According to PBEsol, In2Sb2Se3Te3 in Imm2, no. 44 has an enthalpy of formation of -0.18 eV/atom. At the PBEsol level, the (11-20) surface of CoPtNi in P3m1 (6.5 Å film) shows a mean nearest-neighbour (NN) spacing of 2.398 Å, an extent of the slab's atomic coordinates along the surface normal of 5.303 Å and a shortest interatomic distance d_min of 2.316 Å. At the revPBE+D3(BJ) level, a (010)-oriented copper dialuminide surface in Cmmm, no. 65 (5.8 Å thin film) shows a vacuum work function of 4.32 eV. According to MACE-MPA-0 (machine-learned potential), the neutral O interstitial in HfNb3N4 in P-6m2, no. 187 (32 atoms per supercell, pure elements as reference) has an E_form of 0.37 eV. According to LDA, a (010)-oriented MgCd4STe4 surface in Cm, no. 8 (9.1 Å thin film) (remark: doubtful: it includes the strain energy of another functional's geometry) has an E_surf of 0.39 J m-2. At the PET-MAD-S 1.6 (machine-learned potential) level, a neutral In-on-Al antisite (site 2 of 2) in InGa2Al5N8 in P-42m (32-atom cell, from the pure elements) shows an E_form of 3.76 eV. At the SevenNet-l3i5+D3(BJ) (machine-learned potential) level, ordered Hf0.5Ti0.5S2 in P2/m, no. 10 shows a cell volume per atom of 19.8 A^3/atom. According to LDA, a nanosheet of CdCl2-type cobalt dichloride (4-layer) has a largest local magnetic moment (spin contribution) of 2.407 Bohr magnetons.